Calculations on Ba3MoO6 in R-3 with r2SCAN meta-GGA yield a basal-plane hole effective mass of 7.6 m0 and an effective hole mass along the crystallographic c axis of 11 m0.
Calculations on Li2S4TaV in P-6m2 with r2SCAN meta-GGA yield a mean net atomic charge of Li from Bader analysis of 0.89 e, a mean net atomic charge of Ta from Bader analysis of 1.60 e, a mean net atomic charge of V from Bader analysis of 1.45 e and a mean net atomic charge of S from Bader analysis of -1.21 e.
Calculations on AsGaNi2 in P21/c with r2SCAN meta-GGA yield a DOS at EF of 0.31 per eV per atom.
With r2SCAN meta-GGA, we obtain for ThRu2 in Fd-3m a total spin moment (SOC included) of 0.12 μB per formula unit.
Calculations on GaMgO4Rh in P4122 with r2SCAN meta-GGA yield a bulk modulus B0 of 201 GPa.
Calculations on AuNY3 in Cmcm with r2SCAN meta-GGA yield a shear modulus G of 41.9 GPa, a modulus of elasticity of 109 GPa, a Poisson ratio of 0.30, a mass density of 7.38 g/cm^3, a bulk modulus (K) of 93.1 GPa and a Ranganathan–Ostoja-Starzewski anisotropy index of 0.25.
Calculations on AuF12Ta2 in P-1 with r²SCAN+rVV10 yield a saturation magnetic polarisation Js of 0.055 T.
With r²SCAN+U, we obtain for Fe5O12Ti3 in P1 a shear modulus G of 74.6 GPa, a modulus of elasticity of 198 GPa, a Poisson ratio of 0.33, a mass density of 4.89 g/cm^3, a bulk modulus (K) of 187 GPa and a Ranganathan–Ostoja-Starzewski anisotropy index of 0.21.